Simulation summary

compound, symmetry, system, functional, remark, energy of formation [eV]
Zn8S3Te5, Pm, "neutral Zn vacancy (site 5 of 8), 32-atom cell, from the pure elements", DFT (LDA), doubtful: it includes the strain energy of another functional's geometry, 2.15
YZr3Al8, R3m, "neutral B interstitial, 36-atom cell, from the pure elements", MACE-MPA-0 (machine-learned potential), -, 1.75
Hf2Se3Te, C2/m, "neutral O interstitial, 24-atom cell, from the pure elements", rVV10, -, -1.88
orthorhombic ZnCaBaS3, "Cmcm, orthorhombic", "neutral antisite Ca on the Ba sublattice (Ca_Ba), 36-atom supercell, referenced to the pure elements", SevenNet-0 (machine-learned potential), -, 0.76
trigonal Al4GaInAs6, "P3m1, trigonal", "neutral missing As atom (v_As) (site 3 of 6), 48-atom supercell, referenced to the pure elements", DFT (LDA), doubtful: it includes the strain energy of another functional's geometry, 3.91
monoclinic Al3B5N5P3, "Cm, monoclinic", "neutral B self-interstitial (B_i), 32-atom supercell, referenced to the pure elements", vdW-DF-cx, doubtful: it includes the strain energy of another functional's geometry, 1.29
bcc elemental sodium, -, "neutral C in an interstitial position (C_i), 32-atom supercell, referenced to the pure elements", r2SCAN+rVV10, -, 3.71
orthorhombic Al12MoW2Ti, "Pmm2, orthorhombic", "neutral missing Al atom (v_Al) (site 1 of 8), 32-atom supercell, referenced to the pure elements", hybrid DFT (HSE06), doubtful: it includes the strain energy of another functional's geometry, 0.09
hexagonal GaTi3Zr3Sb2, "P-62m, hexagonal", "neutral Sb self-interstitial (Sb_i), 27-atom supercell, referenced to the pure elements", PET-OMat-S (machine-learned potential), -, 2.84
Sc4CdZnO8, F-43m, "neutral H interstitial, 28-atom cell, from the pure elements", MACE-MPA-0 (machine-learned potential), -, 0.51
tetragonal SnNbY, "P4/nmm, tetragonal", "neutral Y self-interstitial (Y_i), 24-atom supercell, referenced to the pure elements", DFT (r2SCAN), -, 3.59
cubic CuH3NCl, "I213, cubic", "neutral missing N atom (v_N), 48-atom supercell, referenced to the pure elements", DFT (r2SCAN), -, 4.25
trigonal IrZr6Te2, "P31m, trigonal", "neutral missing Zr atom (v_Zr) (14-fold site), 27-atom supercell, referenced to the pure elements", DFT (r2SCAN), -, 2.63
MnCl4, P2/c, "neutral Cl vacancy (1-fold site), 30-atom cell, Cl-rich", MACE-MPA-0 (machine-learned potential), doubtful: it includes the strain energy of another functional's geometry, 0.33
monoclinic Zn5CdS5Se, "Cm, monoclinic", "neutral missing S atom (v_S) (site 2 of 5), 36-atom supercell, referenced to the pure elements", hybrid DFT (HSE06), doubtful: it includes the strain energy of another functional's geometry, 3.69
orthorhombic Ga4InN5, "Imm2, orthorhombic", "neutral H in an interstitial position (H_i), 30-atom supercell, referenced to the pure elements", hybrid DFT (HSE06), doubtful: it includes the strain energy of another functional's geometry, 2.59
tetragonal ZnCu2Zr2, "P4/mbm, tetragonal", "neutral missing Zr atom (v_Zr), 30-atom supercell, referenced to the pure elements", r2SCAN+SOC, doubtful: it includes the strain energy of another functional's geometry, 2.83
tetragonal TaVO4, "I-4m2, tetragonal", "neutral missing Ta atom (Va_Ta), 30-atom supercell, referenced to the pure elements", hybrid DFT (HSE06), doubtful: it includes the strain energy of another functional's geometry, 7.61
HfPd2P2, P-3m1, "neutral Hf-on-P antisite, 30-atom cell, from the pure elements", WC, doubtful: it includes the strain energy of another functional's geometry, 2.01
rhombohedral WNa3O3F3, "R3, rhombohedral", "neutral antisite W on the Na sublattice (W_Na) (site 3 of 3), 30-atom supercell, referenced to the pure elements", DFT (r2SCAN), -, 6.44
hexagonal CuLaMg4, "P-62m, hexagonal", "neutral missing Mg atom (v_Mg) (next to 2 Cu, 2 La and 8 Mg), 54-atom supercell, referenced to the pure elements", DFT (PBEsol), -, 1.19
rhombohedral Pd4Mo, "R-3m, rhombohedral", "neutral antisite Pd on the Mo sublattice (Pd_Mo), 35-atom host supercell, Pd-rich regime", DFT (r2SCAN), -, -0.64
tetragonal Y2La9Ca, "P4/mmm, tetragonal", "neutral antisite Ca on the La sublattice (Ca_La) (site 1 of 4), 24-atom supercell, referenced to the pure elements", WC, doubtful: it includes the strain energy of another functional's geometry, -0.08
tetragonal RhIrMnTa, "I-4m2, tetragonal", "neutral antisite Ir on the Mn sublattice (Ir_Mn), 32-atom supercell, referenced to the pure elements", DFT (r2SCAN), doubtful: it relaxed to a cell whose proportions differ from the given one's by over 8%, 0.30
trigonal PdCaSeO6, "P312, trigonal", "neutral missing O atom (v_O), 27-atom supercell, referenced to the pure elements", MACE-MPA-0 (machine-learned potential), -, 1.74
orthorhombic Na2CsH2F, "Immm, orthorhombic", "neutral missing H atom (v_H), 30-atom supercell, referenced to the pure elements", DFT (PBEsol), -, 1.06
trigonal Zr4HfSe7Te3, "P3m1, trigonal", "neutral missing Zr atom (v_Zr) (site 4 of 4), 45-atom supercell, referenced to the pure elements", r2SCAN+D3(BJ), -, 8.21
tetragonal IrBa2O4, "I4/mmm, tetragonal", "neutral missing O atom (v_O) (next to 1 Ir), 35-atom supercell, referenced to the pure elements", vdW-DF-cx, doubtful: it includes the strain energy of another functional's geometry, 4.16
monoclinic CrHf5N6, "P2/m, monoclinic", "neutral N self-interstitial (N_i), 24-atom supercell, referenced to the pure elements", PET-OMat-S (machine-learned potential), -, 1.86
La3PtSi3, P-1, "neutral Pt interstitial, 28-atom cell, from the pure elements", DFT (r2SCAN), -, 0.07
tetragonal NiMnCaP2, "I-4m2, tetragonal", "neutral missing Mn atom (v_Mn), 25-atom supercell, referenced to the pure elements", DFT (r2SCAN), doubtful: it relaxed to a cell whose proportions differ from the given one's by over 8%, 0.63
In3Ga5Se6S2, P3m1, "neutral S-on-In antisite (site 1 of 3), 48-atom cell, from the pure elements", r2SCAN+rVV10, doubtful: it includes the strain energy of another functional's geometry, 2.52